DFT results

1. IrPtCu in P4/nmm, no. 129: GGA-PBEsol D(E) averaged from about 0.2 eV below to about 0.2 eV above EF 0.634 states/eV per atom, G_Hill 127.9 GPa, Hill Young's modulus EH 330.1 GPa, second-order elastic constant C11 491.6 GPa, second-order elastic constant C12 144.4 GPa, second-order elastic constant C13 201.9 GPa